Computed values

La-Co-Ir-Rh compound La$_{2}$Co$_{5}$IrRh$_{4}$ (C2/m, no. 12)
functional: PBEsol
density: 10.55 g/cm³
mean distance to the nearest neighbour: 2.562 Å
lattice constant a: 9.959 Å
lattice constant b: 8.369 Å
lattice constant c: 5.098 Å
β of the conventional cell: 119.4 °

Zn4SbP3I4 (Cm)
functional: rev-vdW-DF2
density: 4.712 g/cm³
mean distance to the nearest neighbour: 2.460 Å
lattice constant a: 8.484 Å
lattice constant b: 7.817 Å
lattice constant c: 10.67 Å
β of the conventional cell: 101.5 °

Zr-Sc-Al compound ZrScAl$_{6}$ (Fm$\bar{3}$m, no. 225)
functional: r2SCAN
density: 3.632 g/cm³
mean distance to the nearest neighbour: 2.888 Å
lattice constant a: 8.169 Å
mean distance from Sc to its 12 nearest neighbours: 2.888 Å
mean distance from Zr to its 12 nearest neighbours: 2.888 Å

ordered CdS0.2Te0.2Se0.6 (Pm, no. 6)
functional: r2SCAN
density: 5.420 g/cm³
mean distance to the nearest neighbour: 2.641 Å
lattice constant a: 7.544 Å
lattice constant b: 4.370 Å
lattice constant c: 17.99 Å
β of the conventional cell: 97.90 °